Simulation summary

We ran DFT-PBEsol on O diffusion along the coincidence interface of Mo(110) with N-terminated TiN(111) (matched at 14:13 surface cells, rotated by 0.8°, TiN strained by 0.2% and -2.7%) (remark: the same calculation in r2SCAN missed its lab check; an idealized interface; the path in the bulk is nearly flat, and its top is unsure) and found that its minimum activation energy over directions, referenced to bulk diffusion is 1.63 eV and its difference between grain-boundary and bulk activation energies plus segregation energy (lowest-barrier direction) is -0.25 eV.
We ran RPBE on P diffusion along the (21-31) twin boundary in hcp Ru (remark: the same calculation in r2SCAN missed its lab check; may depend on the cell's width) and found that its minimum activation energy over directions, referenced to bulk diffusion is -1.97 eV and its difference between grain-boundary and bulk activation energies plus segregation energy (lowest-barrier direction) is -3.92 eV.